DFT results

ordered W0.5Mo0.5S1.5Se0.5, atomically thin sheet, uniaxial strain εyy = +2%, y in-plane and ⊥ shortest lattice vector by r²SCAN (remark: doubtful) => VBM depth below vacuum 6.01 eV
orthorhombic Ta5B6 in Cmmm by BLYP => electronic density of states near the Fermi level (within about 0.4 eV) 0.259 states/eV per atom
C4O2Se4 in P21/c, +1.5% biaxial strain in the (010) plane, other dimensions held by DD-RSH-CAM => calculated band gap 4.75 eV
monoclinic Ca2RhZnO6 in C2/m, external pressure of 5 GPa by LAK => calculated band gap 0.19 eV